| Formula | Case | Method | Remark | Thermodynamically stable charge state for a Fermi energy at the VBM of single-layer MoS<sub>2</sub> [e] | Most stable charge state for E<sub>F</sub> at the CBM of single-layer MoS<sub>2</sub> [e] |
|---|---|---|---|---|---|
| S vacancy with added H near the interface of amorphous Al<sub>2</sub>O<sub>3</sub> on monolayer MoS<sub>2</sub> | defect depth 1.5 Å from interface 1, host monolayer MoS<sub>2</sub> | HISS | one site in one model; shallow levels aren't counted; the passivant doesn't stay bonded at the defect; its depth differs with its charge | 1 | -1 |